PET-OMat-S (machine-learned potential) gives a neutral Ag-on-Rh antisite defect in YRhAuAg [#47] (32-atom cell, from the pure elements) a formation energy of 1.17 eV.
HSE predicts that SrH2F4 [#70] has a formation energy of -2.75 eV per atom.